(010) ScZnSn surface (Pnma), thickness t = 6.4 Å by r²SCAN → E_surf 1.06 J m-2
(001) IrNiSi surface (P4/nmm), thickness t = 11.9 Å by r²SCAN → E_surf 2.36 J m-2
CoAgCu (C2/m), (110) surface, 10.1 Å film by r2SCAN+rVV10 (remark: doubtful: it includes the strain energy of another functional's geometry) → E_surf 1.75 J m-2
Sr2SiO4 (P21/m), (110) surface, 7.7 Å film by SCAN+rVV10 (remark: doubtful: it includes the strain energy of another functional's geometry) → E_surf 1.27 J m-2
(010) Hf2N2O surface (P21/m), thickness t = 5.1 Å by SevenNet-l3i5 (machine-learned potential) → E_surf 1.92 J m-2
(001) cadmium hexafluorozirconate surface (Fm-3m), thickness t = 12.7 Å by GGA-PBEsol → E_surf 0.29 J m-2
(101) ordered Ta0.5Nb0.5C surface (I41/amd), thickness t = 8.0 Å by r²SCAN → E_surf 2.42 J m-2
(11-20) CuAl3 surface (R-3m), thickness t = 4.2 Å by GGA-PBEsol → E_surf 1.26 J m-2
Au3Sn4 (C2/m), (100) surface, 11.3 Å film by HSEsol (remark: doubtful: it includes the strain energy of another functional's geometry) → E_surf 0.82 J m-2
RbK4F5 (C2/m), (100) surface, 11.0 Å film by SevenNet-l3i5 (machine-learned potential) → E_surf 0.56 J m-2
(110) Ga2AsBi surface (I-42d), thickness t = 10.6 Å by SevenNet-l3i5 (machine-learned potential) → E_surf 0.40 J m-2
(100) V2RhGa surface (I4/mmm), thickness t = 8.2 Å by HSEsol (remark: doubtful: it includes the strain energy of another functional's geometry) → E_surf 2.66 J m-2
(101) Ti5RhSb2 surface (I4/mcm), thickness t = 9.2 Å by GGA-PBEsol → E_surf 1.75 J m-2
(100) Zn6S5Te surface (C2), thickness t = 11.6 Å by DFT-LDA (remark: doubtful: it includes the strain energy of another functional's geometry) → E_surf 0.61 J m-2
(010) ordered Cd0.2Hg0.8Se0.2Te0.8 surface (Imm2), thickness t = 4.6 Å by TM (remark: doubtful: it includes the strain energy of another functional's geometry) → E_surf 0.18 J m-2
FeCoNi (P4/mmm), (110) surface, 5.2 Å film by optPBE-vdW (remark: doubtful: it includes the strain energy of another functional's geometry) → E_surf 2.45 J m-2
(10-10) ScZr8 surface (P6/mmm), thickness t = 22.3 Å by HSE (remark: doubtful: it includes the strain energy of another functional's geometry) → E_surf 2.08 J m-2
(001) Hf4NbN5 surface (I4/m), thickness t = 6.7 Å by SevenNet-l3i5 (machine-learned potential) → E_surf 1.36 J m-2
(100) ordered ZnSn0.5Ge0.5As2 surface (I-4), thickness t = 11.5 Å by HSEsol (remark: doubtful: it includes the strain energy of another functional's geometry) → E_surf 0.97 J m-2
(010) Ag2CdSiS3Te surface (Cm), thickness t = 3.9 Å by GGA-PBEsol → E_surf 0.38 J m-2
(110) AgZn2Ga surface (P4/mmm), thickness t = 7.2 Å by HISS (remark: doubtful: it includes the strain energy of another functional's geometry) → E_surf 0.45 J m-2
(100) AlBP2 surface (Pmn21), thickness t = 15.5 Å by MACE-MPA-0 (machine-learned potential) → E_surf 0.39 J m-2
FrLuS2 (R-3m), (11-20) surface, 9.9 Å film by GGA-PBEsol → E_surf 0.56 J m-2
(10-10) Sr2RhGa6 surface (P-3m1), thickness t = 15.6 Å by r²SCAN (remark: doubtful: it includes the strain energy of another functional's geometry) → E_surf 0.56 J m-2